According to LAK on r²SCAN geometries, an In atom (neighbours O at 2.09, 2.19, 2.21, 2.32, 2.34 and 2.37 Å; nearest metal Ga at 3.02 Å; 4.75 Å from the defect) at an O vacancy holding one H (charge 0; as H on metal; the missing O was bonded to 2 In, 1 Ga and 1 Zn; nearest metals In at 1.9 Å, In at 2.5 Å, Zn at 2.6 Å, Ga at 2.9 Å and Zn at 3.4 Å) in a-InGaZnO$_4$ (low density, 4.75 g/cc) (remark: a learned potential made the glass; it may ionize in a larger cell; this form is never the stable one in HSE06) has a s-channel spin population in the atom's projector augmented-wave sphere of 0.006 electrons, a p component of the local spin magnetization in the PAW sphere of 0.000 electrons and a l = 2 spin population in the atom's PAW augmentation sphere of -0.001 electrons.